DFT results

r2SCAN+U gives CoMgTl2F6 (Fm-3m, cubic) a closest Mg–F contact distance of 2.03 angstrom, a closest Co–F contact distance of 2.08 angstrom and a closest Tl–F contact distance of 2.90 angstrom.
r2SCAN meta-GGA predicts that ScNi3 (P63/mmc) has a ħω_p (intraband, unscreened) of 3.76 eV, a minimum unscreened ħω_p over polarizations of 3.04 eV, a lowest plasmon energy of 10.93 eV, a negative of the ratio of the real to the imaginary part of the permittivity at 633 nm of 0.14, a solar absorptance α_s (opaque) of 38 % and a luminous transmittance T_lum for a 10 nm thin film of 16 %.